Computed values

compound & symmetry & case & method & cell volume per atom [Å3/atom] \\
\hline
SrMg3Pd2 & P6/mmm & - & r²SCAN & 22.0 \\
CsNdS2 & P63/mmc & at 2 GPa & PBEsol & 28.3 \\